When one Ar atom in Al2SiO5 glass (at one cell's lowest site, centred 2.56 Å from the nearest atom of the undisturbed glass, closest contact Ar to O 2.73 Å, at rest) is calculated with r2SCAN+rVV10 (remark: a learned potential made the glass), the Bader charge of Ar is -0.01 e, the largest displacement of an atom of the glass is 0.17 Å and the strain energy of the glass is 0.11 eV.

When one Ar atom in a-SiOC (9 at.% C, H-free, Si42C10O64 supercell) (at one cell's lowest site, centred 3.41 Å from the nearest atom of the undisturbed glass, closest contact Ar to O 3.42 Å, at rest) is calculated with r2SCAN+rVV10 (remark: the glass is a bond-switching model), the Bader charge of Ar is 0.00 e, the largest displacement of an atom of the glass is 0.02 Å and the strain energy of the glass is 0.00 eV.

We ran r2SCAN+rVV10 on one Ar atom in amorphous SiO2 (at one cell's bottleneck, in a ring of 8 Si and 8 O atoms, centred 2.03 Å from the nearest atom of the undisturbed glass, closest contact Ar to O 2.62 Å, at the transition state) (remark: a learned potential made the glass) and found that its Bader charge of Ar is 0.00 e, its largest displacement of an atom of the glass is 0.65 Å and its strain energy of the glass is 0.67 eV.

We ran r2SCAN+rVV10 on one Ar atom in borophosphosilicate glass with a 3:2:14 molar ratio of boron to phosphorus to silicon (model composition Si28B6P4O75) (at one cell's lowest site, centred 3.11 Å from the nearest atom of the undisturbed glass, closest contact Ar to O 3.14 Å, at rest) (remark: the glass is a bond-switching model) and found that its Bader charge of Ar is 0.00 e, its largest displacement of an atom of the glass is 0.06 Å and its strain energy of the glass is 0.01 eV.

We ran r2SCAN+rVV10 on one Ar atom in SiO2 glass with six Si atoms per OH group (represented by Si36O75H6) (at one cell's lowest site, centred 3.49 Å from the nearest atom of the undisturbed glass, closest contact Ar to O 3.49 Å, at rest) (remark: the glass is a bond-switching model) and found that its Bader charge of Ar is 0.00 e, its largest displacement of an atom of the glass is 0.00 Å and its strain energy of the glass is 0.00 eV.

When one Ar atom in fluorinated silicate glass (SiOF) containing 7 at.% F (Si36F8O68 cell) (at one cell's bottleneck, in a ring of 8 Si and 8 O atoms, centred 2.44 Å from the nearest atom of the undisturbed glass, closest contact Ar to O 2.76 Å, at the transition state) is calculated with r2SCAN+rVV10 (remark: the glass is a bond-switching model), the Bader charge of Ar is 0.00 e, the largest displacement of an atom of the glass is 0.43 Å and the strain energy of the glass is 0.31 eV.

We ran r2SCAN+rVV10 on one Ar atom in Si4O5N2 glass (at one cell's lowest site, centred 2.85 Å from the nearest atom of the undisturbed glass, closest contact Ar to O 2.94 Å, at rest) (remark: a learned potential made the glass) and found that its Bader charge of Ar is 0.00 e, its largest displacement of an atom of the glass is 0.09 Å and its strain energy of the glass is 0.03 eV.

We ran r2SCAN+rVV10 on one Ar atom in a-SiBCN containing 8 at.% H (Si28B24N54C8H10 cell) (at one cell's bottleneck, in a ring of 5 Si, 4 B, 1 C and 8 N atoms, centred 1.71 Å from the nearest atom of the undisturbed glass, closest contact Ar to H 1.91 Å, at the transition state) (remark: the glass is a bond-switching model) and found that its Bader charge of Ar is -0.01 e, its largest displacement of an atom of the glass is 0.22 Å and its strain energy of the glass is 0.17 eV.

We ran r²SCAN on interstitial argon in cubic titanium nitride (space group Fm-3m) (most stable site, Ar takes a site of N and pushes that atom out, Ar next to 6 N and 6 Ti, host N displaced off the lattice sites) and found that its Bader charge of Ar is -0.20 e and its Bader volume of Ar is 13.5 Å³.

When Ar trapped at a vacancy of Ru in RuAl (space group Pm-3m) (Ar next to 8 Al and 6 Ru) is calculated with r²SCAN, the Bader charge of Ar is -0.28 e and the Bader volume of Ar is 15.6 Å³.

We ran r2SCAN+rVV10 on one Ar atom in amorphous sp²-bonded BN (at one cell's lowest site, centred 2.79 Å from the nearest atom of the undisturbed glass, closest contact Ar to N 2.97 Å, at rest) (remark: the glass is a bond-switching model) and found that its Bader charge of Ar is -0.02 e, its largest displacement of an atom of the glass is 0.18 Å and its strain energy of the glass is 0.06 eV.

When one Ar atom in Si3N4 glass (at one cell's lowest site, centred 2.36 Å from the nearest atom of the undisturbed glass, closest contact Ar to N 2.57 Å, at rest) is calculated with r2SCAN+rVV10 (remark: a learned potential made the glass), the Bader charge of Ar is -0.04 e, the largest displacement of an atom of the glass is 0.21 Å and the strain energy of the glass is 0.30 eV.

When one Ar atom in amorphous SiOₓ with x = 1.75 (modelled as Si40O70) (at one cell's lowest site, centred 3.2 Å from the nearest atom of the undisturbed glass, closest contact Ar to O 3.25 Å, at rest) is calculated with r2SCAN+rVV10 (remark: the glass is a bond-switching model), the Bader charge of Ar is 0.00 e, the largest displacement of an atom of the glass is 0.05 Å and the strain energy of the glass is 0.00 eV.

When one Ar atom in amorphous Si36N22C28H54 (SiCN:H, [H] = 39 at.%) (at one cell's lowest site, centred 2.94 Å from the nearest atom of the undisturbed glass, closest contact Ar to H 2.95 Å, at rest) is calculated with r2SCAN+rVV10 (remark: the glass is a bond-switching model), the Bader charge of Ar is -0.01 e, the largest displacement of an atom of the glass is 0.03 Å and the strain energy of the glass is 0.00 eV.

We ran r2SCAN+rVV10 on one Ar atom in TiO2 glass (at one cell's bottleneck, in a ring of 5 Ti and 5 O atoms, centred 1.62 Å from the nearest atom of the undisturbed glass, closest contact Ar to O 2.44 Å, at the transition state) (remark: a learned potential made the glass; bonds of the glass change) and found that its Bader charge of Ar is 0.01 e, its largest displacement of an atom of the glass is 0.88 Å and its strain energy of the glass is 1.80 eV.

We ran r2SCAN+rVV10 on one Ar atom in ZrO2 glass (at one cell's bottleneck, centred 2.23 Å from the nearest atom of the undisturbed glass, closest contact Ar to O 2.59 Å, at the transition state) (remark: a learned potential made the glass; bonds of the glass change; what the saddle joins is unconfirmed; the barrier is only a lower bound for its path) and found that its Bader charge of Ar is -0.04 e, its largest displacement of an atom of the glass is 3.40 Å, its strain energy of the glass is 3.96 eV and its strain energy that stays once the gas is removed is 3.19 eV.

We ran r2SCAN+rVV10 on one Ar atom in borosilicate glass with four B to 15 Si (modelled as Si30B8O72) (at one cell's bottleneck, in a ring of 8 Si and 8 O atoms, centred 2.04 Å from the nearest atom of the undisturbed glass, closest contact Ar to O 2.73 Å, at the transition state) (remark: the glass is a bond-switching model) and found that its Bader charge of Ar is 0.00 e, its largest displacement of an atom of the glass is 0.78 Å and its strain energy of the glass is 0.54 eV.

When one Ar atom in hydrogenated a-Si containing 10 atomic percent hydrogen (represented by H12Si108) (at one cell's bottleneck, in a ring of 12 Si atoms, centred 1.52 Å from the nearest atom of the undisturbed glass, closest contact Ar to H 2.39 Å, at the transition state) is calculated with r2SCAN+rVV10 (remark: a learned potential made the glass; bonds of the glass change), the Bader charge of Ar is -0.08 e, the largest displacement of an atom of the glass is 1.13 Å and the strain energy of the glass is 3.40 eV.

We ran r2SCAN+rVV10 on one Ar atom in amorphous HfSiO4 (at one cell's lowest site, centred 3.23 Å from the nearest atom of the undisturbed glass, closest contact Ar to O 3.27 Å, at rest) (remark: a learned potential made the glass) and found that its Bader charge of Ar is 0.00 e, its largest displacement of an atom of the glass is 0.05 Å and its strain energy of the glass is 0.01 eV.

We ran r2SCAN+rVV10 on one Ar atom in Si2N2O glass (at one cell's lowest site, centred 2.65 Å from the nearest atom of the undisturbed glass, closest contact Ar to N 2.79 Å, at rest) (remark: a learned potential made the glass; bonds of the glass change; counted from a lower form of the glass) and found that its Bader charge of Ar is -0.03 e, its largest displacement of an atom of the glass is 1.34 Å and its strain energy of the glass is 0.07 eV.

When one Ar atom in hydrogenated amorphous silicon nitride (SiN:H) with 20% H (modelled as Si44N62H26) (at one cell's bottleneck, in a ring of 7 Si and 7 N atoms, centred 1.12 Å from the nearest atom of the undisturbed glass, closest contact Ar to H 2.01 Å, at the transition state) is calculated with r2SCAN+rVV10 (remark: the glass is a bond-switching model), the Bader charge of Ar is -0.04 e, the largest displacement of an atom of the glass is 2.50 Å, the strain energy of the glass is 3.82 eV and the strain energy that stays once the gas is removed is 0.15 eV.

When one Ar atom in hydrogenated amorphous silicon carbide (SiC:H) with 42% H (modelled as Si40C44H60) (at one cell's lowest site, centred 2.46 Å from the nearest atom of the undisturbed glass, closest contact Ar to H 2.56 Å, at rest) is calculated with r2SCAN+rVV10 (remark: the glass is a bond-switching model), the Bader charge of Ar is -0.02 e, the largest displacement of an atom of the glass is 0.11 Å and the strain energy of the glass is 0.02 eV.

We ran r2SCAN+rVV10 on one Ar atom in AlN glass (at one cell's lowest site, centred 1.99 Å from the nearest atom of the undisturbed glass, closest contact Ar to N 2.60 Å, at rest) (remark: a learned potential made the glass; bonds of the glass change) and found that its Bader charge of Ar is -0.13 e, its largest displacement of an atom of the glass is 0.71 Å and its strain energy of the glass is 0.36 eV.

When one Ar atom in Ta2O5 glass (at one cell's lowest site, centred 2.51 Å from the nearest atom of the undisturbed glass, closest contact Ar to O 2.74 Å, at rest) is calculated with r2SCAN+rVV10 (remark: a learned potential made the glass), the Bader charge of Ar is -0.01 e, the largest displacement of an atom of the glass is 0.25 Å and the strain energy of the glass is 0.15 eV.

We ran r2SCAN+rVV10 on one Ar atom in a-SiOCN containing 11 at.% H (Si40O40N18C10H14 cell) (at one cell's bottleneck, in a ring of 9 Si, 2 C, 4 N and 3 O atoms, centred 1.92 Å from the nearest atom of the undisturbed glass, closest contact Ar to H 2.41 Å, at the transition state) (remark: the glass is a bond-switching model) and found that its Bader charge of Ar is -0.02 e, its largest displacement of an atom of the glass is 1.29 Å and its strain energy of the glass is 0.49 eV.

We ran r2SCAN+rVV10 on one Ar atom in Al2O3 glass (at one cell's lowest site, centred 2.37 Å from the nearest atom of the undisturbed glass, closest contact Ar to Al 2.71 Å, at rest) (remark: a learned potential made the glass) and found that its Bader charge of Ar is -0.05 e, its largest displacement of an atom of the glass is 0.35 Å and its strain energy of the glass is 0.25 eV.

When one Ar atom in amorphous Si46N32C26H28 (SiCN:H, [H] = 21 at.%) (at one cell's lowest site, centred 2.08 Å from the nearest atom of the undisturbed glass, closest contact Ar to H 2.59 Å, at rest) is calculated with r2SCAN+rVV10 (remark: the glass is a bond-switching model; bonds of the glass change), the Bader charge of Ar is -0.02 e, the largest displacement of an atom of the glass is 1.45 Å and the strain energy of the glass is 0.04 eV.